First-principles data

| Crystal | Method | Maximum local magnetic moment [μB] | Saturation magnetic polarisation J_s [T] | Energetic preference for ferromagnetism over the lowest-lying alternative ordering [meV per magnetic atom] |
|---|---|---|---|---|
| perovskite PdRbF3 | r2SCAN | 1.22 | 0.00 | -385 |